compound & symmetry & case & functional & result \\
\hline
FeCo4Ni2 & R3m & (11-20) surface, 6.1 Å film & DFT (LDA) & magnetic moment 1.54 μB/atom \\
Hg4Cd3STe6 & Cm & - & Stillinger-Weber (force field) & bulk modulus 45 GPa \\
USiSe & I4/mmm & - & rev-vdW-DF2+SOC & density of states within about 0.2 eV of the Fermi level 1.384 states/eV per atom; largest spin moment on one atom 1.083 μB; largest orbital moment on one atom, in size 1.557 μB \\
InIr2Ti & P4/mmm & (110)-oriented surface, 10.5-Å-thick slab & DFT-PBEsol & work function 4.59 eV \\